Calculated properties

Task: estimate the r²SCAN result for a C dangling bond (backed by three Si) with added H near the interface of SiO2 on the polar faces of 4H-SiC (model 3) (0.9 Å into the 4H-SiC from interface 2, the C face, (000-1), of 4H-SiC against SiO2) (remark: one site in one model; a lower structure may be missing; the same calculation in HSE06 missed its lab check).
Answer: binding energy (positive if bound) relative to interstitial H 5.0 Å into the 4H-SiC (Fermi level at the VBM of 4H-SiC) 2.99 eV, binding energy (positive if bound) relative to interstitial H 5.0 Å into the 4H-SiC (Fermi level at mid-gap of 4H-SiC) 4.29 eV and binding energy (positive if bound) relative to interstitial H 5.0 Å into the 4H-SiC (Fermi level at the CBM of 4H-SiC) 2.10 eV